Computed values

amorphous InGaZnO4, interstitial H (charge -1; with two electrons trapped on metals)
functional: r2SCAN
remark: not checked against measurements; a learned potential made the glass; without the cell's charged background, about 0.2 eV higher per unit of positive charge; with the core hole its sign may differ; some sites may ionize in a larger cell; some sites aren't minima in HSE06; most sites include a lasting rearrangement of the glass; most sites are probably less stable than at charge +1
mean of 64 per-site averages of the initial-state O 1s XPS binding energy shift for non-hydroxyl oxygen within 4 Å of the defect, with respect to the same atoms in its absence: -0.05 eV
initial-state chemical shift of the O 1s binding energy (average for O up to 4 Å from the defect, OH groups excluded, relative to their own defect-free values, lower end of the range over 64 sites): -0.40 eV
initial-state chemical shift of the O 1s binding energy (average for O up to 4 Å from the defect, OH groups excluded, relative to their own defect-free values, upper end of the range over 64 sites): 0.31 eV

Si vacancy near the Al₂O₃/Si(001) interface, 3.0 Å into the Si from interface 2, the lower (001) face of Si against Al2O3, at a site bonded to 4 Si
functional: HSE06
remark: one site in one model; this method missed its lab check
Fermi-contact term A_iso for Si-29, atom of highest spin density, q = -3: -490.8 MHz

H₂O* + O* → 2 OH* on the Al-terminated NiAl(100) surface
functional: harmonic transition-state theory on optB88-vdW//rev-vdW-DF2
remark: the same calculation in rev-vdW-DF2 missed its lab check on barriers; no saddle, as the path falls straight to the products
log10(k_f/s⁻¹) at 200 °C, per site at unit coverages: 12.4
log10(k_f/s⁻¹) at 300 °C, per site at unit coverages: 12.5
log10(k_f/s⁻¹) at 400 °C, per site at unit coverages: 12.6
log10(k_rev/s⁻¹) at 300 °C, per site at unit coverages: 3.7

gas-phase dissociation CrCpF → CrF + Cp
functional: B2GP-PLYP-D3(BJ)//ωB97X-D3(BJ)
remark: not checked against measurements
bond dissociation energy at 0 K: 3.29 eV

gallium zinc oxide (amorphous, 1 Ga per 1 Zn), O atom (bonded to 1 Ga and 2 Zn; to 2 Ga and 2 Zn without the defect; 3.27 Å from the defect) at an O vacancy holding one H (charge +1; as H on metal; the missing O was bonded to 1 Ga and 2 Zn; nearest metals Ga at 1.7 Å, Zn at 2.0 Å, Zn at 2.2 Å, Zn at 2.9 Å and Zn at 3.8 Å)
functional: LAK on r2SCAN geometries
remark: such values missed their lab check; a learned potential made the glass
¹⁷O quadrupolar coupling constant C_Q: 2.82 MHz

otherwise clean GaAs(111)A 2×2 surface, reaction C2H5* + H* → C2H6(g) (recombinative desorption) at two bonded surface atoms (Ga-C2H5 and As-H), 1.66 nm² surface cell
functional: HSE06-D3(BJ)//r2SCAN+rVV10
remark: r2SCAN+rVV10 missed its lab check on barriers; a higher saddle may lie on the way
forward activation energy: 1.48 eV
E_b,rev referenced to the adsorbed products: 2.13 eV

amorphous GeSe, one N2 molecule, at one cell's bottleneck, in a ring of 8 Ge and 7 Se atoms, centred 2.31 Å from the nearest atom of the undisturbed glass, closest contact N to Ge 2.74 Å
functional: PBE0-D3(BJ) on r2SCAN+rVV10 geometries
remark: not checked against measurements; a learned potential made the glass; bonds of the glass change; a lower path may be missing
permeation barrier (highest point on the lowest-barrier path through the glass, relative to the free gas): 1.92 eV
overall diffusion barrier along the optimal minimum-energy path (MEP) through the glass, referenced to the lowest-energy site: 1.73 eV

a free-standing (011) film of 8 cation layers cut from polar orthorhombic (Pca21) HfO2, polar axis c, bare
functional: PBEsol on r2SCAN+rVV10 geometries
remark: not checked against measurements
energy of the parent bulk crystal relative to the bulk monoclinic (P21/c) phase: 60.0 meV per cation

perfect crystal of fcc Cu, mode I loading normal to (335) at 0 K, fixed cross-section, no shear, slip suppressed by the minimum cell size, tension positive
functional: RPBE
stress along the loading direction at 0% strain: 0.0 GPa
stress along the loading direction at 3% strain: 5.1 GPa
stress along the loading direction at 6% strain: 9.1 GPa
stress along the loading direction at 9% strain: 12.3 GPa
stress along the loading direction at 12% strain: 14.7 GPa
stress along the loading direction at 15% strain: 16.4 GPa

Ru at the Ir Σ3 (112)[1-10] symmetric tilt GB (fcc), Γ = 1/0.72 atoms/nm²
functional: r2SCAN
remark: not checked against measurements
E(solute at its most stable site on either fracture surface) − E(solute on a substitutional site in bulk Ir): -0.05 eV

a-SiO₂ with 2.1 OSiMe3/nm² and 2.1 OH/nm², Cl atom (in BCl2; bonded to B; one of 2 alike) of reacted BCl3 (split into CH3BCl2 (with CH3 from the slab, with no bond to the surface) and Cl (on Si)), coverage 0.69 × 10¹⁴ cm⁻²
functional: PBEsol ΔSCF on r2SCAN+rVV10 geometries
remark: its lab check passed, but had no case like this; one small patch, and a learned potential made the glass; the surface is metastable, as it has a lower form; other products may be lower
binding energy E_b of the chlorine 2p3/2 level with respect to the vacuum level of the surface without adsorbates (calibrated to one measured line): 205.04 eV

amorphous In-Ga oxide (In:Ga = 1:5), Ga atom (bonded to 4 O at 1.81 to 1.89 Å), defect-free, quenched sample 8
functional: r2SCAN
remark: such values missed their lab check; a learned potential made the glass
⁷¹Ga quadrupole coupling constant (C_Q): 13.6 MHz
electric-field-gradient (EFG) asymmetry η: 0.40

bulk GaN (P63mc) in which antimony occupies 2.78% of the nitrogen positions (impurity density 1.2×10²¹ cm⁻³), neutral dopants arranged periodically, fixed undoped r2SCAN cell, without spin-orbit interaction
functional: TASK on r2SCAN geometries
remark: not checked against measurements
doping-induced valence band edge shift (aligned at the host cores): -0.158 eV
band-unfolding weight of the VBM state: 76 %
antimony character of the valence band edge: 1.7 %
ΔE_CBM (doped minus undoped, host cores aligned): 0.024 eV
Bloch spectral weight of the CB edge: 92 %
Sb contribution to the conduction band minimum: 0.9 %

hydroxylated hexagonal La₂O₃(0001) with a surface OH concentration of 10.0 × 10¹⁴ cm⁻², C atom (bonded to N and 2 C) of intact adsorbed aniline, coverage 0.83 × 10¹⁴ cm⁻²
functional: r2SCAN ΔSCF on r2SCAN+rVV10 geometries
remark: its lab check passed, but had no case like this; one of several forms of this termination; the surface is metastable, as it has a lower form; a bond of the surface opens; a little less sure, as it converged slowly
binding energy E_b of the carbon 1s level with respect to the vacuum level of the surface without adsorbates (calibrated to one measured line): 290.32 eV

zinc-blende CdTe in F-43m, Sb on Cd's site, charge +1, atom: Te with 3 Cd at 2.89 Å and 1 Sb at 2.97 Å, 3.0 Å from the defect
functional: HSE06 ΔSCF on r2SCAN geometries
remark: such values missed their lab check, which had only other elements
E_B(Te 3d) − E_B(Te 3d, perfect crystal): 0.32 eV

precursor complex in the gas-phase ligand metathesis of ReCl₅ with SiH₃N(CH₃)₂ yielding Re(N(CH₃)₂)Cl₄ and SiH₃Cl, triplet spin state
functional: PW6B95-D3(BJ)//ωB97X-D3(BJ)
remark: not checked against measurements; strong spin-orbit coupling is left out
enthalpy minus the summed enthalpies of the isolated reactants, all at 298 K: -76.7 kJ mol⁻¹

4H-silicon carbide in P6₃mc, Mg_Si-Sc_Si complex, 4H polytype, charge +1, spin 2, on the hexagonal site of Si and the quasi-cubic site of Si, about Cs symmetry, nucleus: Si with 4 C at 1.86 to 1.89 Å, 5.98 Å from the atom with the most spin, mean of 2 alike
functional: r2SCAN on HSE06 geometries
remark: the ground state is unsure; the isotropic part lacks core polarization
²⁹Si isotropic hf coupling (A_xx + A_yy + A_zz)/3: 7.11 MHz
axial spin-dipolar term b of the ²⁹Si A-tensor (A∥ = a_iso + 2b): -0.49 MHz

hydroxylated m-ZrO₂(-111) at a bridging OH coverage of 4.5 nm⁻², surface O atom (bonded to H and Zr, and to Ga of the adsorbate; 0.9 Å above the adsorbate-free surface's top heavy atom) beside intact adsorbed GaEt3, coverage 0.75 × 10¹⁴ cm⁻²
functional: r2SCAN ΔSCF on r2SCAN+rVV10 geometries
remark: its lab check passed, but had no case like this; a bond of the surface opens
binding energy E_b of the oxygen 1s level with respect to the vacuum level of the surface without adsorbates (calibrated to one measured line): 535.99 eV
oxygen 1s core-electron binding energy shift (ΔCEBE) from the same level in the substrate: 1.33 eV
O 1s core-level shift excluding final-state screening, relative to the same line of the substrate: 0.26 eV
screening component of the substrate-referenced oxygen 1s binding-energy shift: 1.07 eV

cubic diamond (carbon), Zn_C, charge +1, spin 3/2, about Td symmetry, nucleus: C with 3 C at 1.50 Å and 1 Zn at 1.82 Å, with the most spin, mean of 4 alike
functional: r2SCAN on HSE06 geometries
atomic spin population (Voronoi partitioning): 0.364 electrons

wurtzite aluminum nitride in P6₃mc, Mg_Al-Zn_Al complex, charge 0, spin 1, about Cs symmetry, nucleus: N with 3 Al at 1.86 to 1.89 Å and 1 Zn at 1.93 Å, 3.18 Å from the atom with the most spin, mean of 2 alike
functional: HSE06
smallest-magnitude principal value of the ¹⁴N hyperfine tensor: 0.82 MHz
¹⁴N principal hyperfine coupling constant (middle by magnitude): -1.38 MHz
principal ¹⁴N hyperfine coupling constant of largest magnitude: 7.46 MHz
core contribution to A_iso(¹⁴N): -3.59 MHz

H2O attack on the Si–Si bond of the silicon model cluster Si(OH)₃–Si(OH)₃ in aqueous solution, model with 3 extra explicit waters, reacting associatively in pure water
functional: PBE0-D3(BJ)/SMD//B3LYP-D4
remark: this method missed its lab check; the change with temperature is unreliable
log10 of the per-bond transition state theory rate in s⁻¹ at 80 °C in pure H2O: -4.8
log10 of the per-bond transition state theory rate in s⁻¹ at 160 °C in pure H2O: -3.5

gas-phase reaction ReF₆ + HCl → ReClF₅ + HF
functional: transition-state theory with Eckart tunneling on PBE0-D3(BJ)//ωB97X-D3(BJ)
remark: the same calculation in ωB97M-V missed its lab check on rates; strong spin-orbit coupling is left out
log₁₀[k_∞(100 °C)/(cm³ molec⁻¹ s⁻¹)]: -26.2
log₁₀[k_∞(200 °C)/(cm³ molec⁻¹ s⁻¹)]: -23.5
log₁₀[k_∞(300 °C)/(cm³ molec⁻¹ s⁻¹)]: -21.7
log₁₀[k_∞(400 °C)/(cm³ molec⁻¹ s⁻¹)]: -20.4

tetragonal SrTiO3 in I4/mcm, Rh on Ti's site, net spin 2 μB at charge +1 and 1 μB at charge 0
functional: DD-r2SCAN + one-dimensional multiphonon theory with HSE06 coupling
remark: depends on the cell's size; may include a distortion of the host itself; from an extrapolated curve; other routes probably dominate; such values missed their lab check badly, and real capture can be far faster
direct MPE electron capture cross section at room temperature (initial charge +1): 3.7e-23 cm²

In₂O₃ in the amorphous state, O atom (bonded to 4 In at 2.12 to 2.24 Å), pristine structure from quench run 7
functional: r2SCAN
remark: such values missed their lab check; a learned potential made the glass
¹⁷O quadrupolar coupling constant C_Q: -1.62 MHz
electric-field-gradient (EFG) asymmetry η: 0.80